Computed values

Au1 In2 Ni2 (P3m1); PBEsol; density of states within about 0.2 eV of the Fermi level: 0.521 states/eV per atom; shear modulus (Hill average): 43.60 GPa; Young's modulus (Hill average): 117.5 GPa; elastic constant C11: 186.0 GPa; elastic constant C12: 113.1 GPa; elastic constant C13: 73.94 GPa
FeB-type TiSi(001) (Pnma), 12.4 Å film; optB88-vdW; density of states within about 0.2 eV of the Fermi level: 0.797 states/eV per atom
C1 N1 Zr4(010) (Cmmm), 7.7 Å film; PBEsol; surface energy: 2.1 J/m²
Ge1 Ir1 Ni1 Si1 (Pmm2); r2SCAN; lattice constant a: 2.974 Å; lattice constant b: 3.541 Å; lattice constant c: 5.022 Å; density: 11.04 g/cm³; mean distance to the nearest neighbour: 2.423 Å; shortest distance between two atoms: 2.394 Å
Cr1 Re2(0001) (P-3m1), 13.1 Å film; PBE (remark: doubtful); surface energy: 2.2 J/m²
VTaC2 (P4/mmm); PBE; lattice constant a: 3.081 Å; lattice constant c: 4.340 Å
C2 Si1 W1(11-20) (R3m), 4.7 Å film; PBEsol; density of states within about 0.2 eV of the Fermi level: 0.448 states/eV per atom
YPaO4 (I41/amd), (110) surface, 3.8 Å film; r2SCAN0; theoretical smallest direct gap: 5.894 eV
Al1 In1 N6 Sc2 Y2 (C2); PBEsol; formation energy: -1.6 eV per atom
Ge5 Nb1 Si1 W2(010) (Cm), 9.3 Å film; PET-OMat-S (machine-learned potential); surface energy: 1.6 J/m²
Mo1 Ta1 W1(100) (Fmm2), 7.9 Å film; LDA; density of states within about 0.2 eV of the Fermi level: 0.954 states/eV per atom
Cd1 Pb1 Te2 (R3m), sheet, 2 layers; PBE+D3(BJ) (remark: doubtful); ionization potential: 5.5 eV
Au1 In2(111) (Fm-3m), 11.6 Å film; LDA; theoretical band gap: 0.0 eV [lab value: bulk Au1 In2 (Fm-3m): band gap 0 eV (a metal, no gap)]
Mo1 Si4 W1 (P21/m); r2SCAN; density of states within about 0.4 eV of the Fermi level: 0.091 states/eV per atom
Cu1 Ga1 S1 Se1(010) (Cc), 7.7 Å film; PBE; electron affinity: 3.9 eV
Ge1 N4 Si2 (P1), neutral native Ge interstitial (Ge_i), 28-atom cell; HSE06; theoretical widest gap near the Fermi level: 2.333 eV; theoretical gap between filled and empty levels: 1.963 eV